{"compound": "BaSrZr2O6", "space_group": "Pmm2", "method": "SevenNet-0 (machine-learned potential)", "lowest Γ-point phonon frequency excluding acoustic modes (imaginary reported as negative) [cm-1]": 46.94}